Calculated properties

Compound, Space group, Case, Method, Result
Sc4ZrN4, I4/m, -, DFT (r2SCAN), "r2SCAN resistivity of a square wire of width 8 nm at 300 K, including any spin-orbit correction 47.7 μΩ-cm; r2SCAN Drude scattering time τ of electrons at 300 K, including any SOC correction 16.3 fs; r2SCAN Ziman electron-phonon resistivity at 77 K, SOC-corrected where applicable 1.32 μΩ-cm; r2SCAN plasma energy including any spin-orbit correction 3.33 eV; relative increase in electron-phonon resistivity with temperature at 300 K in r²SCAN (spin-orbit correction included, if any) 0.485 % per K; resistivity along the most resistive direction divided by that along the least resistive (r²SCAN, any spin-orbit correction included) 1.65"
Zr2TcIn, Fm-3m, spin-orbit: if heavy, DFT (r2SCAN), "r2SCAN resistivity of a square wire of width 8 nm at 300 K, including any spin-orbit correction 99.6 μΩ-cm"
Zr5Al2C3, R-3m, -, DFT (r2SCAN), "r2SCAN resistivity of a square wire of width 8 nm at 300 K, including any spin-orbit correction 32.2 μΩ-cm; r2SCAN Drude scattering time τ of electrons at 300 K, including any SOC correction 13.1 fs; r2SCAN Ziman electron-phonon resistivity at 77 K, SOC-corrected where applicable 4.66 μΩ-cm; r2SCAN plasma energy including any spin-orbit correction 3.53 eV; relative increase in electron-phonon resistivity with temperature at 300 K in r²SCAN (spin-orbit correction included, if any) 0.381 % per K; ρ_max/ρ_min over crystal directions 7.52"
Sc2MgO, P63/mmc, spin-orbit: if heavy, DFT (r2SCAN), "r2SCAN resistivity of a square wire of width 8 nm at 300 K, including any spin-orbit correction 30.6 μΩ-cm"
Mg2NiIn8, P4/mmm, -, DFT (r2SCAN), "r2SCAN resistivity of a square wire of width 8 nm at 300 K, including any spin-orbit correction 26.2 μΩ-cm; r2SCAN Drude scattering time τ of electrons at 300 K, including any SOC correction 6.2 fs; r2SCAN Ziman electron-phonon resistivity at 77 K, SOC-corrected where applicable 3.66 μΩ-cm; r2SCAN plasma energy including any spin-orbit correction 6.90 eV; relative increase in electron-phonon resistivity with temperature at 300 K in r²SCAN (spin-orbit correction included, if any) 0.342 % per K; resistivity along the most resistive direction divided by that along the least resistive (r²SCAN, any spin-orbit correction included) 1.42"
Li5Cd7, C2/m, -, DFT (r2SCAN), "r2SCAN resistivity of a square wire of width 8 nm at 300 K, including any spin-orbit correction 28.0 μΩ-cm; r2SCAN Drude scattering time τ of electrons at 300 K, including any SOC correction 10.6 fs; r2SCAN Ziman electron-phonon resistivity at 77 K, SOC-corrected where applicable 2.68 μΩ-cm; r2SCAN plasma energy including any spin-orbit correction 5.85 eV; relative increase in electron-phonon resistivity with temperature at 300 K in r²SCAN (spin-orbit correction included, if any) 0.355 % per K; ρ_max/ρ_min over crystal directions 1.25"
Mg3Rh4B2, P2/m, -, DFT (r2SCAN), "r2SCAN resistivity of a square wire of width 8 nm at 300 K, including any spin-orbit correction 30.1 μΩ-cm; r2SCAN Drude scattering time τ of electrons at 300 K, including any SOC correction 21.2 fs; r2SCAN Ziman electron-phonon resistivity at 77 K, SOC-corrected where applicable 2.10 μΩ-cm; r2SCAN plasma energy including any spin-orbit correction 3.92 eV; relative increase in electron-phonon resistivity with temperature at 300 K in r²SCAN (spin-orbit correction included, if any) 0.388 % per K; ρ_max/ρ_min over crystal directions 1.21"
ScCu2, I4/mmm, -, DFT (r2SCAN), "r2SCAN resistivity of a square wire of width 8 nm at 300 K, including any spin-orbit correction 23.6 μΩ-cm; r2SCAN Drude scattering time τ of electrons at 300 K, including any SOC correction 17.4 fs; r2SCAN Ziman electron-phonon resistivity at 77 K, SOC-corrected where applicable 2.09 μΩ-cm; r2SCAN plasma energy including any spin-orbit correction 4.70 eV; phonon-limited TCR at 300 K 0.362 % per K; resistivity along the most resistive direction divided by that along the least resistive (r²SCAN, any spin-orbit correction included) 1.22"
La2Rh2Ge, C2/c, -, DFT (r2SCAN), "r2SCAN resistivity of a square wire of width 8 nm at 300 K, including any spin-orbit correction 173.1 μΩ-cm; r2SCAN Drude scattering time τ of electrons at 300 K, including any SOC correction 3.8 fs; r2SCAN Ziman electron-phonon resistivity at 77 K, SOC-corrected where applicable 44.85 μΩ-cm; r2SCAN plasma energy including any spin-orbit correction 2.53 eV; relative increase in electron-phonon resistivity with temperature at 300 K in r²SCAN (spin-orbit correction included, if any) 0.341 % per K; ρ_max/ρ_min over crystal directions 1.67"
Zr4N, Cmce, -, DFT (r2SCAN), "r2SCAN resistivity of a square wire of width 8 nm at 300 K, including any spin-orbit correction 76.6 μΩ-cm; r2SCAN Drude scattering time τ of electrons at 300 K, including any SOC correction 15.7 fs; phonon contribution to the electrical resistivity at 77 K (Ziman formula) 7.63 μΩ-cm; r2SCAN plasma energy including any spin-orbit correction 2.44 eV; relative increase in electron-phonon resistivity with temperature at 300 K in r²SCAN (spin-orbit correction included, if any) 0.372 % per K; resistivity along the most resistive direction divided by that along the least resistive (r²SCAN, any spin-orbit correction included) 1.24"
Sc8N5, R-3m, spin-orbit: if heavy, DFT (r2SCAN), "r2SCAN resistivity of a square wire of width 8 nm at 300 K, including any spin-orbit correction 33.9 μΩ-cm"
Sc5SiS4, I4/m, -, DFT (r2SCAN), "r2SCAN resistivity of a square wire of width 8 nm at 300 K, including any spin-orbit correction 29.9 μΩ-cm; r2SCAN Drude scattering time τ of electrons at 300 K, including any SOC correction 9.6 fs; r2SCAN Ziman electron-phonon resistivity at 77 K, SOC-corrected where applicable 2.40 μΩ-cm; r2SCAN plasma energy including any spin-orbit correction 4.79 eV; relative increase in electron-phonon resistivity with temperature at 300 K in r²SCAN (spin-orbit correction included, if any) 0.386 % per K; resistivity along the most resistive direction divided by that along the least resistive (r²SCAN, any spin-orbit correction included) 1.21"
Zr3InN, Cmcm, spin-orbit: if heavy, DFT (r2SCAN), "r2SCAN resistivity of a square wire of width 8 nm at 300 K, including any spin-orbit correction 24.1 μΩ-cm"
Zr3Al, I4/mmm, -, DFT (r2SCAN), "r2SCAN resistivity of a square wire of width 8 nm at 300 K, including any spin-orbit correction 52.9 μΩ-cm; Drude scattering time τ at 300 K 6.14 fs; r2SCAN Ziman electron-phonon resistivity at 77 K, SOC-corrected where applicable 8.56 μΩ-cm; r2SCAN plasma frequency 3.90 eV; relative increase in electron-phonon resistivity with temperature at 300 K in r²SCAN (spin-orbit correction included, if any) 0.359 % per K; resistivity along the most resistive direction divided by that along the least resistive (r²SCAN, any spin-orbit correction included) 2.58"
Nb3C, Pmmn, -, DFT (r2SCAN), "r2SCAN resistivity of a square wire of width 8 nm at 300 K, including any spin-orbit correction 37.3 μΩ-cm; r2SCAN Drude scattering time τ of electrons at 300 K, including any SOC correction 12.3 fs; r2SCAN Ziman electron-phonon resistivity at 77 K, SOC-corrected where applicable 3.21 μΩ-cm; r2SCAN plasma energy including any spin-orbit correction 3.88 eV; relative increase in electron-phonon resistivity with temperature at 300 K in r²SCAN (spin-orbit correction included, if any) 0.392 % per K; resistivity along the most resistive direction divided by that along the least resistive (r²SCAN, any spin-orbit correction included) 1.34"
Y3Zr2N4, C2/m, spin-orbit: if heavy, DFT (r2SCAN), "r2SCAN resistivity of a square wire of width 8 nm at 300 K, including any spin-orbit correction 68.4 μΩ-cm"
Ti3PN, Cmcm, -, DFT (r2SCAN), "r2SCAN resistivity of a square wire of width 8 nm at 300 K, including any spin-orbit correction 35.7 μΩ-cm; r2SCAN Drude scattering time τ of electrons at 300 K, including any SOC correction 16.0 fs; r2SCAN Ziman electron-phonon resistivity at 77 K, SOC-corrected where applicable 2.17 μΩ-cm; r2SCAN plasma energy including any spin-orbit correction 3.07 eV; relative increase in electron-phonon resistivity with temperature at 300 K in r²SCAN (spin-orbit correction included, if any) 0.439 % per K; resistivity along the most resistive direction divided by that along the least resistive (r²SCAN, any spin-orbit correction included) 2.43"
Nb7B4C4, Immm, -, DFT (r2SCAN), "r2SCAN resistivity of a square wire of width 8 nm at 300 K, including any spin-orbit correction 36.7 μΩ-cm; r2SCAN Drude scattering time τ of electrons at 300 K, including any SOC correction 12.0 fs; r2SCAN Ziman electron-phonon resistivity at 77 K, SOC-corrected where applicable 2.92 μΩ-cm; r2SCAN plasma energy including any spin-orbit correction 3.83 eV; relative increase in electron-phonon resistivity with temperature at 300 K in r²SCAN (spin-orbit correction included, if any) 0.420 % per K; resistivity along the most resistive direction divided by that along the least resistive (r²SCAN, any spin-orbit correction included) 3.34"
Pd2InAl, P4/mmm, -, DFT (r2SCAN), "r2SCAN resistivity of a square wire of width 8 nm at 300 K, including any spin-orbit correction 19.5 μΩ-cm; r2SCAN Drude scattering time τ of electrons at 300 K, including any SOC correction 10.1 fs; phonon contribution to the electrical resistivity at 77 K (Ziman formula) 1.67 μΩ-cm; r2SCAN plasma energy including any spin-orbit correction 7.52 eV; relative increase in electron-phonon resistivity with temperature at 300 K in r²SCAN (spin-orbit correction included, if any) 0.350 % per K; resistivity along the most resistive direction divided by that along the least resistive (r²SCAN, any spin-orbit correction included) 1.12"
SmPdGa, Pnma, -, DFT (r2SCAN), "r2SCAN resistivity of a square wire of width 8 nm at 300 K, including any spin-orbit correction 64.6 μΩ-cm; r2SCAN Drude scattering time τ of electrons at 300 K, including any SOC correction 6.7 fs; r2SCAN Ziman electron-phonon resistivity at 77 K, SOC-corrected where applicable 12.80 μΩ-cm; r2SCAN plasma energy including any spin-orbit correction 3.45 eV; relative increase in electron-phonon resistivity with temperature at 300 K in r²SCAN (spin-orbit correction included, if any) 0.344 % per K; resistivity along the most resistive direction divided by that along the least resistive (r²SCAN, any spin-orbit correction included) 1.77"
ZrTiSi2, Pmn21, -, DFT (r2SCAN), "r2SCAN resistivity of a square wire of width 8 nm at 300 K, including any spin-orbit correction 59.8 μΩ-cm; r2SCAN Drude scattering time τ of electrons at 300 K, including any SOC correction 34.3 fs; r2SCAN Ziman electron-phonon resistivity at 77 K, SOC-corrected where applicable 1.95 μΩ-cm; r2SCAN plasma energy including any spin-orbit correction 2.52 eV; relative increase in electron-phonon resistivity with temperature at 300 K in r²SCAN (spin-orbit correction included, if any) 0.410 % per K; ρ_max/ρ_min over crystal directions 1.03"
TiAs, P63/mmc, -, DFT (r2SCAN), "r2SCAN resistivity of a square wire of width 8 nm at 300 K, including any spin-orbit correction 53.4 μΩ-cm; r2SCAN Drude scattering time τ of electrons at 300 K, including any SOC correction 20.1 fs; phonon contribution to the electrical resistivity at 77 K (Ziman formula) 3.94 μΩ-cm; r2SCAN plasma energy including any spin-orbit correction 2.58 eV; relative increase in electron-phonon resistivity with temperature at 300 K in r²SCAN (spin-orbit correction included, if any) 0.386 % per K; resistivity along the most resistive direction divided by that along the least resistive (r²SCAN, any spin-orbit correction included) 1.39"
Nb3GaC, Cmcm, -, DFT (r2SCAN), "r2SCAN resistivity of a square wire of width 8 nm at 300 K, including any spin-orbit correction 50.9 μΩ-cm; r2SCAN Drude scattering time τ of electrons at 300 K, including any SOC correction 9.0 fs; r2SCAN Ziman electron-phonon resistivity at 77 K, SOC-corrected where applicable 6.24 μΩ-cm; r2SCAN plasma energy including any spin-orbit correction 3.34 eV; relative increase in electron-phonon resistivity with temperature at 300 K in r²SCAN (spin-orbit correction included, if any) 0.390 % per K; ρ_max/ρ_min over crystal directions 2.26"
Nb2B3, Cmcm, -, DFT (r2SCAN), "r2SCAN resistivity of a square wire of width 8 nm at 300 K, including any spin-orbit correction 18.4 μΩ-cm; r2SCAN Drude scattering time τ of electrons at 300 K, including any SOC correction 12.9 fs; r2SCAN Ziman electron-phonon resistivity at 77 K, SOC-corrected where applicable 0.82 μΩ-cm; r2SCAN plasma energy including any spin-orbit correction 5.67 eV; relative increase in electron-phonon resistivity with temperature at 300 K in r²SCAN (spin-orbit correction included, if any) 0.458 % per K; ρ_max/ρ_min over crystal directions 1.85"